Computed values

an extra Mo atom in amorphous SiO2 (charge +1, mean over cells) was studied in HSE06 on r2SCAN geometries (remark: the same calculation in r2SCAN missed its lab check; a learned potential made the glass), where its effective migration barrier over 10 Å, measured from the lowest site equals 1.09 eV.